Interstitial Pt in 4H-SiC (space group P63mc) (net spin 0 μB at charge 0 and 1 μB at charge -1) was studied in DD-r²SCAN, where its (0/-) CTL above the VBM equals 2.89 eV and its (0/-) CTL below the CBM equals 0.61 eV.